Calculated properties

MoPd₂ [R3̄m, rhombohedral], (0001) facet, film thickness 20.2 Å / r2SCAN+rVV10 / density of states N(E) averaged over approximately EF ± 0.2 eV: 0.996 states/eV per atom